PdAg₅ intermetallic (Cmmm, #65), (100)-oriented surface, film 6.1 angstroms in thickness by vdW-DF2 (remark: doubtful: it includes the strain energy of another functional's geometry) → surface energy 0.7 J/m²
PbSnSSe(010) surface (Cm, #8), film 10.6 angstroms in thickness by GAM (remark: doubtful: it includes the strain energy of another functional's geometry) → surface energy 0.2 J/m²
barium palladium chloride (BaPdCl₄) (Pbcn, #60), (010)-oriented surface, film 18.6 angstroms in thickness by r²SCAN+D3(BJ) → surface energy 0.3 J/m²
FeCo₂Ni₂ intermetallic (R3̄m, #166), (101̄1)-oriented surface, film 4.2 angstroms in thickness by MEAM (force field) → surface energy 2.1 J/m²
HfRhAs (P-62m), (10-10) surface, 22.9 Å film by MS1 (remark: doubtful: it includes the strain energy of another functional's geometry) → surface energy 2.0 J/m²
Sc4FeAl3 (P4/mmm), (110) surface, 6.8 Å film by HSE06 (remark: doubtful: it includes the strain energy of another functional's geometry) → surface energy 1.7 J/m²
strontium copper bismuth sulfide (SrCuBiS₃) (P2₁/m, #11), (001)-oriented surface, film 8.4 angstroms in thickness by MACE-MPA-0+D3(BJ) (machine-learned potential) → surface energy 0.5 J/m²
strontium sulfide (Sr₄S₃) (R3̄m, #166), (101̄1)-oriented surface, film 3.6 angstroms in thickness by HSE06 (remark: doubtful: it includes the strain energy of another functional's geometry) → surface energy 0.6 J/m²
Ag₄Cu₃Al intermetallic (R3m, #160), (112̄0)-oriented surface, film 5.6 angstroms in thickness by r2SCAN → surface energy 1.1 J/m²
LaAuZn₂In intermetallic (I4̄m2, #119), (100)-oriented surface, film 4.4 angstroms in thickness by HSE06 (remark: doubtful: it includes the strain energy of another functional's geometry) → surface energy 0.9 J/m²
BaSr3Zn2 (P4mm), (110) surface, 8.3 Å film by HSE06 (remark: doubtful: it includes the strain energy of another functional's geometry) → surface energy 0.4 J/m²
wurtzite-stannite Ag₂ZnSiS₄(010) surface, film 13.8 angstroms in thickness by r2SCAN → surface energy 0.3 J/m²
yttrium tantalum germanide (YTaGe) (P4/nmm, #129), (100)-oriented surface, film 10.0 angstroms in thickness by HSEsol+SOC (remark: doubtful: it includes the strain energy of another functional's geometry) → surface energy 2.0 J/m²
BaCuPS₄(100) surface (I4̄, #82), film 16.9 angstroms in thickness by HSE06 → surface energy 0.1 J/m²
scheelite-type barium molybdate(VI), (001)-oriented surface, film 6.3 angstroms in thickness by r2SCAN → surface energy 0.4 J/m²
scandium titanium nitride (Sc₄TiN₄) (I4/m, #87), (100)-oriented surface, film 10.4 angstroms in thickness by PET-OMat-S (machine-learned potential) → surface energy 1.7 J/m²
Ti₂Ru intermetallic (I4/mmm, #139), (100)-oriented surface, film 7.6 angstroms in thickness by HSE06 (remark: doubtful: it includes the strain energy of another functional's geometry) → surface energy 2.6 J/m²
MoIr₃Al₂ intermetallic (P4/mmm, #123), (110)-oriented surface, film 12.2 angstroms in thickness by r²SCAN+SOC → surface energy 2.6 J/m²
Ti₂PBi(112̄0) surface (P6₃/mmc, #194), film 7.3 angstroms in thickness by PBEsol → surface energy 1.6 J/m²
HfV2WN2 (P4mm), (110) surface, 4.3 Å film by r2SCAN → surface energy 2.1 J/m²
titanium molybdenum gallium carbide (TiMo₃Ga₂C₂) (P3m1, #156), (112̄0)-oriented surface, film 4.5 angstroms in thickness by r2SCAN → surface energy 2.4 J/m²
yttrium sesquitelluride(010) surface (Fddd, #70), film 12.1 angstroms in thickness by SevenNet-l3i5 (machine-learned potential) → surface energy 0.3 J/m²
Pd8Ga2Ge (Immm), (010) surface, 10.5 Å film by HSEsol (remark: doubtful: it includes the strain energy of another functional's geometry) → surface energy 1.5 J/m²
yttrium zinc nickel germanide (YZnNiGe₂) (I4̄m2, #119), (100)-oriented surface, film 4.0 angstroms in thickness by r2SCAN → surface energy 1.3 J/m²
Rh₄CoAl₅ intermetallic (P4/mmm, #123), (101)-oriented surface, film 11.6 angstroms in thickness by r²SCAN+rVV10 → surface energy 3.1 J/m²
magnesium mercury selenide (Mg₂HgSe₃) (Cc, #9), (010)-oriented surface, film 12.7 angstroms in thickness by r²SCAN+SOC (remark: doubtful: it includes the strain energy of another functional's geometry) → surface energy 0.4 J/m²
Sc₅IrPt₄ intermetallic (P4/mmm, #123), (101)-oriented surface, film 12.8 angstroms in thickness by PET-OMat-S (machine-learned potential) → surface energy 1.6 J/m²
AgCuF6 (R-3), (11-20) surface, 7.9 Å film by HSE06 (remark: doubtful: it includes the strain energy of another functional's geometry) → surface energy 0.6 J/m²
Y3Sb2Se (P-3m1), (11-20) surface, 4.2 Å film by PET-OMAD-S (machine-learned potential) → surface energy 1.0 J/m²
tungsten aluminum selenide (W₄AlSe₈) (F4̄3m, #216), (001)-oriented surface, film 15.2 angstroms in thickness by r²SCAN+D3(BJ)+SOC (remark: doubtful: it includes the strain energy of another functional's geometry) → surface energy 0.6 J/m²
Ti3Ru2Sn3 (P-62m), (10-10) surface, 12.6 Å film by PBEsol → surface energy 1.8 J/m²
LiLuSTe(112̄0) surface (P3m1, #156), film 10.2 angstroms in thickness by HSE06 → surface energy 0.6 J/m²